Simulation summary

formula  space group  system  functional  remark  log10 of the solubility in H atoms per host atom (100 °C)  log10 of the solubility in H atoms per host atom (400 °C)  log10 of the solubility in H atoms per host atom (800 °C)
niobium diboride (NbB$_{2}$)  P6/mmm  H at an interstitial site, p(H$_{2}$) = 1 bar, compound formation neglected  PBEsol on rescaled r2SCAN geometries  not checked against measurements; the real crystal is probably full of vacancies, unlike this ideal one  -32.4  -19.5  -13.6